Calculated properties

When a substitutional Pb impurity at the Y site in tetragonal YGaN2 in P-4m2, #115 (1/8 substitution) is calculated with DFT-PBEsol, the ΔE_sub is 4.48 eV.